Al4Hf3S12 [C2/m] by r2SCAN+rVV10 → ρ_calc 4.02 g/cm^3, energy of cohesion 5.12 eV/atom
LuRe2BC [Cmcm, no. 63] by DFT (r2SCAN) → ρ_calc 14.38 g/cm^3, energy relative to competing phases -6 meV per atom, energy of cohesion 7.02 eV/atom, density of states at the Fermi level 0.30 per eV per atom